Q: What does HSEsol give for AgLaO2 in P6_3/mmc?
A: The calculated Eg^dir is 4.165 eV.

Q: What does r2SCANh give for Zn6S2Te3Se in P1 (at 2 GPa)?
A: The calculated Eg^dir is 2.357 eV.

Q: What does SCAN0 give for Cu2CdO4 in I41/a (+1.5% biaxial strain in the (001) plane)?
A: The calculated Eg^dir is 2.729 eV.

Task: estimate the MS0 result for Cu2MgI4 in I-42m.
Answer: calculated Eg^dir 2.376 eV

Q: What does HSE06 give for RhSrO6Br in P312 (with the lattice vectors of SrRhO6I) (remark: doubtful: two programs disagree under PBEsol)?
A: The calculated Eg^dir is 2.652 eV.

Q: What does HSE06 give for CuAu2PO4 in P1?
A: The calculated Eg^dir is 1.508 eV.

Task: estimate the M05-2X result for NbCsI5Cl in P1.
Answer: calculated Eg^dir 3.825 eV

Q: What does GW (G0W0 from r2SCAN) give for AlGa4In3P8 in Pm?
A: The calculated Eg^dir is 1.850 eV and the median of the energy distribution of optical transitions is 5.328 eV.

Q: What does HSE06 give for Zn2OCl2 in Fddd?
A: The calculated Eg^dir is 4.082 eV.

Task: estimate the B3LYP result for SnH3BCl5NSi in P2_1/m.
Answer: calculated Eg^dir 6.786 eV

Q: What does PBE0-1/3 give for C8H6Te2 in P2_1/c?
A: The calculated Eg^dir is 4.058 eV.

Task: estimate the HSE06 result for AgCs2Br7 in I4/mmm (with the lattice vectors of Rb2AgBr7).
Answer: calculated Eg^dir 1.312 eV and hole effective mass (harmonic mean over directions) 0.564 mₑ

Task: estimate the r2SCAN result for RhBiSe in P213 (at 3 GPa).
Answer: calculated Eg^dir 0.823 eV

Q: What does TASK give for HgRb2Cs2Sb2 in R-3m?
A: The calculated Eg^dir is 2.585 eV.

Task: estimate the GW (G0W0 from HSE06) result for AlPO4 in P6_222.
Answer: calculated Eg^dir 9.359 eV

Q: What does HLE17 give for C2H10N2O5 in P21212?
A: The calculated Eg^dir is 4.144 eV.